Computed values

At the r2SCAN meta-GGA level, orthorhombic Ge<sub>2</sub>Ru (No. 64) shows a formation energy of -0.06 eV atom⁻¹.
According to DFT (PBE), wurtzite BAs (P63mc) has a formation energy of 0.01 eV atom⁻¹.
At the DFT-LDA level, Ge2ZrTiO6 (Amm2) (remark: doubtful: it includes the strain energy of another functional's geometry) shows a formation energy of -2.54 eV atom⁻¹.
At the MACE-MPA-0 (machine-learned potential) level, tetragonal AgCuIn<sub>4</sub> (No. 97) shows a formation energy of 0.00 eV atom⁻¹.
According to DFT-LDA, tetragonal CoCuNi<sub>2</sub> (No. 119) (remark: doubtful: it includes the strain energy of another functional's geometry) has a formation energy of 0.08 eV atom⁻¹.
According to PBE+U, rhombohedral Ca<sub>7</sub>MnO<sub>12</sub>Rh<sub>2</sub> (No. 155) has a formation energy of -2.67 eV atom⁻¹.
According to DFT (PBEsol), PbSi2CGe2 (P3m1) has a formation energy of 0.26 eV atom⁻¹.
At the DFT (PBEsol) level, Ga3PO7 (R3m) shows a formation energy of -2.10 eV atom⁻¹.
According to MACE-MPA-0+D3(BJ) (machine-learned potential), Zr3TiO8 (I-42m) has a formation energy of -3.48 eV atom⁻¹.
According to SevenNet-l3i5 (machine-learned potential), monoclinic Ge<sub>3</sub>Pd<sub>4</sub>Si (No. 6) has a formation energy of -0.48 eV atom⁻¹.
According to DFT-LDA, B3AlN2As2 (P3m1) has a formation energy of -0.35 eV atom⁻¹.
At the r2SCAN meta-GGA level, tetragonal AlCu<sub>2</sub>Hf (No. 99) shows a formation energy of -0.21 eV atom⁻¹.
As measured, AgSbS2 (phase not stated) has a formation enthalpy of -103 kJ/mol (298 K, EMF). At the r2SCAN meta-GGA level, alpha-silver antimony sulfide (No. 15) (remark: doubtful: it includes the strain energy of another functional's geometry) shows a formation energy of -0.27 eV atom⁻¹.
At the DFT (PBE) level, a sheet of CrI3 (remark: doubtful: it includes the strain energy of another functional's geometry) shows a formation energy of -0.58 eV atom⁻¹.
At the DFT (PBE) level, cubic B<sub>6</sub>Fe<sub>22</sub>W (No. 216) shows a formation energy of -0.19 eV atom⁻¹.
According to MACE-MPA-0 (machine-learned potential), SrGeTi2O6 (P4mm) (remark: doubtful: it relaxed to a cell whose proportions differ from the given one's by over 8%) has a formation energy of -2.84 eV atom⁻¹.